Computed values

Within HSE06+D3, a sheet of BiSeBr in P3m1 (4 layers) (remark: doubtful) is found to have an electron affinity of 4.42 eV.
A sheet of GaAlSeS in P-3m1 (1 layer) was studied in rVV10 (remark: doubtful), where its electron affinity equals 3.58 eV.